PBEsol, harmonic gives Li₄TiAl₂ (space group I4/mmm) a lowest optical phonon at Γ (negative if imaginary) by PBEsol of 113 cm⁻¹, a highest phonon at Γ without the LO shift by PBEsol of 371 cm⁻¹, a lowest phonon among the waves that double the cell (negative if imaginary) by PBEsol of 27 cm⁻¹, a most imaginary phonon (negative, or 0 if there is none) by PBEsol of 0 cm⁻¹, a top of the phonon spectrum by PBEsol of 406 cm⁻¹ and a mean phonon frequency by PBEsol of 253 cm⁻¹.

DFT (r2SCAN) predicts that K2SiF6 (space group P-3m1) has an electronic permittivity of 1.95, a lowest optical vibration at Γ of 90 cm⁻¹ and a highest vibration at Γ, with the longitudinal shift of 809 cm⁻¹.

DFT (r2SCAN) gives KAu3S2 (space group P-3m1) a magnetic moment of 0.00 μB per atom.

phonons alone in r2SCAN, at 300 K gives LaRu₂GeSi (space group I4mm) a mean free path of electrons at 300 K in r2SCAN of 9.8 nm.

r2SCAN+rVV10 predicts that NaLiZnTe2 (space group I-4m2) has a formation energy of -0.84 eV per atom.

hybrid DFT (HSE06) predicts that Rb2AgAsCl6 (space group Fm-3m) has a calculated band gap of 2.15 eV.

hybrid DFT (HSE06) predicts that NaLiAg₂O₂ (space group Ibam) has a calculated band gap of 2.13 eV.

r2SCAN+rVV10 gives AcGaO (space group I41/amd) a formation energy of -2.25 eV per atom.

DFT (r2SCAN) predicts that Sr₆Si₂NH (space group R3) has a density of 3.21 g/cm³, an energy above competing phases of 248 meV/atom, a cohesive energy of 3.08 eV/atom and a states at Fermi level of 0.27 per eV per atom.

HSE06 with spin-orbit coupling gives BaMg₂Ge₂ (space group I4/mmm) a band gap by HSE06 with spin-orbit coupling of 0.00 eV and an inversion energy by HSE06 (negative if inverted) of 0.13 eV.

DFT (r2SCAN) predicts that CdSn2P2 (space group I41/amd) has a density of 4.95 g/cm³, an energy above competing phases of 90 meV/atom, a cohesive energy of 2.91 eV/atom and a states at Fermi level of 0.20 per eV per atom.

r2SCAN+rVV10 predicts that RbAgSe (space group Cmcm) has a magnetic moment of 0.00 μB per atom.

time-dependent LDA predicts that EuPt₃B (space group P4mm) has a main peak of electron energy loss by TDDFT of 32.4 eV.

derived from HSE06 and from r2SCAN's bands with HSE06's correction to the gap (with spin-orbit coupling) gives Rb2Sn2O3 (space group R-3m) a calculated band gap with spin-orbit coupling of 1.70 eV.

r2SCAN+rVV10 predicts that BaSrTh2N4 (space group P63/mmc) has a density of 8.24 g/cm³, an energy above competing phases of 0 meV/atom and a cohesive energy of 6.05 eV/atom.

DFT (r2SCAN) predicts that SrBi (space group Cmcm) has a width of the clear window above the lowest plasmon of 0.00 eV, a width of the hyperbolic range of photon energy of 0.19 eV, a chroma C* of 4, a lightness L* of 69, a redness a* of -2 and a yellowness b* of -3.